Computed values

Formula & Space group & System & Functional & E$_{ads}$ of CO (HSE06+D4) [eV] \\
\hline
HfGeSe3 & Pnma & (001) surface & the study of adsorption in HSE06+D4 (starting from r2SCAN+rVV10's structures) & -0.19 \\
tetragonal Cs$_{2}$NbI$_{4}$F$_{2}$ & I4/mmm & (101)-oriented surface & the study of adsorption in HSE06+D4 (starting from r2SCAN+rVV10's structures) & -0.21 \\
hexagonal Nb$_{6}$In$_{3}$C$_{4}$ & P$\bar{6}$m2 & (0001)-oriented surface & the study of adsorption in HSE06+D4 (starting from r2SCAN's structures) & -0.10 \\
tetragonal CuZn$_{2}$AlS$_{4}$ & P$\bar{4}$2m & (001)-oriented surface & the study of adsorption in HSE06+D4 (starting from r2SCAN's structures) & -0.33 \\
monoclinic Cu$_{2}$BeSiSe$_{2}$S$_{2}$ & C2 & (100)-oriented surface, slab: large & the study of adsorption in HSE06+D4 (starting from r2SCAN's structures) & -0.87 \\
monoclinic Li$_{2}$Ni$_{3}$O$_{2}$F$_{4}$ & C2/m & (001)-oriented surface, slab: large & the study of adsorption in HSE06+D4 (starting from r2SCAN's structures) & -0.55 \\
tetragonal CuGa$_{3}$P$_{2}$S$_{2}$ & P$\bar{4}$m2 & (001)-oriented surface, slab: large & the study of adsorption in HSE06+D4 (starting from r2SCAN's structures) & -0.61 \\
corundum-type lutetium sesquisulfide & - & (01$\bar{1}$2)-oriented surface & the study of adsorption in HSE06+D4 (starting from r2SCAN's structures) & -0.61 \\